Calculations on a Cr atom (in CrHO3; bonded to 3 O, and to O of the surface) of the adsorbed product of the step O-CrO2Cl* + H2O → O-CrO2(OH)* + HCl (earlier: CrO2Cl2 binds at O-H and loses Cl as HCl) on α-cristobalite SiO2(101) slab with single (Q3) silanols at a coverage of 4.9 nm⁻² (θ = 0.61 nm⁻²) with r²SCAN+rVV10 (remark: the product may have lower forms) yield a length of the shortest chromium–oxygen bond of 1.56 Å, a length of the longest chromium–oxygen bond of 1.75 Å, an adsorbate–surface Cr–O bond length of 1.75 Å and a height along the surface normal, measured from the adsorbate-free slab's topmost heavy atom of 1.3 Å.